We ran TPSSh on C22H17N (space group No. 5) (under 4 GPa) and found that its computed smallest direct gap is 3.428 eV.